Simulation summary

tantalum mononitride (space group P-6m2, hexagonal), random distribution of Al on the Ta sublattice, 2.9 defects per 100 lattice sites, i.e. 6% of the Ta sublattice, static lattice, directionally averaged by PBEsol + Kubo-Greenwood (remark: not checked against measurements; over 15% unsure, as the sampled cells differ; unreliable and perhaps mostly an artifact, as the method gives even the perfect crystal a sizable resistivity; the host has few or slow carriers, so it may be off severalfold) -> ρ_0 404 μΩ cm, ratio of residual resistivity ρ_0 to defect content 140 μΩ cm per % of sites
surface-hydroxylated alpha-Al2O3(0001) with bridged OH groups at an areal density of 15.3 nm⁻², ordered monolayer of the aminosilane C12H29NSi (O-H* + R-SiMe2(NMe2) → O-SiMe2R* + HNMe2, R = octyl) by rev-vdW-DF2 (remark: not checked against measurements; a small difference, which magnifies errors) -> ΔE_rxn per additional molecule for a coverage change from 2.04 to 2.56 nm⁻² (exothermic if negative) -0.8 eV, ΔE_rxn per additional molecule for a coverage change from 2.56 to 3.41 nm⁻² (exothermic if negative) 2.6 eV
NiAl (space group Pm-3m), in tension along [111], other stresses relaxed by DFT (r2SCAN) (remark: past the first instability in r2SCAN) -> minimum Ni–Al distance at maximum stress among atoms that are neighbors in the unstrained crystal 2.45 angstrom, maximum Ni–Al bond length at peak stress (bonds as defined in the unstrained crystal) 3.10 angstrom, shortest Ni–Ni bond length at peak stress among bonds present in the unstrained crystal 3.03 angstrom, d_max(Ni–Ni) at peak stress over the neighbour pairs of the undeformed lattice 3.03 angstrom, shortest Al–Al bond length at peak stress among bonds present in the unstrained crystal 3.03 angstrom, d_max(Al–Al) at peak stress over the neighbour pairs of the undeformed lattice 3.03 angstrom
gas-phase reaction MoO2Br2 + Si(CH3)(OSiH3)3 → MoO2(CH3)Br + SiBr(OSiH3)3, second reactant: a molecular model of a methyl; surface modeled: a low-k organosilicate by transition-state theory with Eckart tunneling on r2SCAN-D4//ωB97X-D3(BJ) (ωB97X-V for some structures) (remark: not checked against measurements; another of the model's groups binds in the highest saddle, which may lie too low) -> log10 rate constant (cm3 molecule-1 s-1, 100 °C, high-P limit) -42.3, log10 rate constant (cm3 molecule-1 s-1, 200 °C, high-P limit) -36.9, log10 rate constant (cm3 molecule-1 s-1, 300 °C, high-P limit) -33.4, log10 rate constant (cm3 molecule-1 s-1, 400 °C, high-P limit) -30.9
chemisorbed H atom on cyclopentadienyl-modified Ru(0001) (1.3 ligands/nm²), A = 1.59 nm² by rev-vdW-DF2 -> d(H_ads–Ru_surf), shortest 1.90 angstrom
CH2CO(ads) → CH2(ads) + CO(ads) on Mo(110) by harmonic transition-state theory on r2SCAN+rVV10//rev-vdW-DF2 (remark: the same calculation in rev-vdW-DF2 missed its lab check on barriers) -> log10 of the rate constant of the forward reaction in s⁻¹ at 200 °C 6.3, log10 of the rate constant of the forward reaction in s⁻¹ at 300 °C 7.5, log10 of the rate constant of the forward reaction in s⁻¹ at 400 °C 8.3, log10 k_b (s⁻¹ per site, unit coverages) at 300 °C 3.6, log10 of the reactive sticking coefficient at 300 °C 0.0
anatase TiO2 with 2 Sc for Ti and 2 F for O in 8 formula units, lowest arrangement found, stress-free by r2SCAN+rVV10 (remark: this method missed its lab check; these methods wrongly put other TiO2 phases below rutile) -> energy with the rutile phase taken as zero 47.9 meV per formula unit
gaseous Cu(acac)(NH3), name: (acetylacetonato)(ammine)copper by PBE0-D3(BJ)//ωB97X-D3(BJ) (remark: not checked against measurements; the ion is at best metastable; a dipole-bound anion wouldn't show in this basis) -> adiabatic electron affinity (anion is a weakly bound complex of fragments) -0.51 eV
amorphous indium gallium zinc oxide with an atomic ratio of In:Ga:Zn = 4:1:1, O atom (neighbours Ga at 1.85 Å (which has 4 O), In at 2.16 Å (6 O), In at 2.16 Å (5 O); 2.09 Å from the defect) at an O vacancy (charge +2; the missing O was bonded to 2 In and 1 Ga; nearest metals In at 2.1 Å, In at 2.2 Å, Ga at 2.2 Å, In at 3.2 Å and In at 3.9 Å), broadened by 1 eV, energy scale aligned to the experimental peak of ZnO by LAK with a full core hole on r2SCAN geometries (remark: not checked against measurements; a learned potential made the glass) -> oxygen K-edge photoabsorption cross section at peak 1 of 5 1.39 Mb, oxygen K-edge photoabsorption cross section at peak 2 of 5 0.62 Mb, O K-edge absorption cross section at the 3rd of 5 peaks 0.63 Mb, O K-edge XAS intensity at the top of peak 4 of 5 (as a cross section) 0.35 Mb, O K-edge XAS intensity at the top of peak 5 of 5 (as a cross section) 0.35 Mb
MgO (space group Fm-3m), interstitial P, charge +3, no free-carrier scattering, 1e20 defects/cm³ by HSE06 (partly with r2SCAN force constants) + T-matrix and Boltzmann transport (remark: the same calculation in r2SCAN missed its lab check on dopants that give free carriers; the defect's scattering is probably a little low) -> reduction in lattice thermal conductivity at 300 K 44 %, 300 K thermal resistivity rise due to defects 14 m K/kW
the gas-phase abstraction MoO2F2 + H → MoO2F + HF by PW6B95-D3(BJ)//ωB97X-D3(BJ) (remark: the same calculation in ωB97M-V missed its lab check on activation energies) -> ΔH‡(298 K) relative to separated reactants on the doublet surface 51.0 kJ mol⁻¹
arsenic selenide (space group C2/m, monoclinic), N_Se defect, Wyckoff letter i, multiplicity 4, bonded to 3 As, mean bond length 2.59 Å by DD-RSH-CAM (remark: this charge state isn't settled) -> shortest N–Se separation, defect charge +2 1.77 angstrom, off-centre displacement of the N atom at charge +2 3.22 angstrom, shortest N–As separation, defect charge -1 1.88 angstrom, off-centre displacement of the N atom at charge -1 0.83 angstrom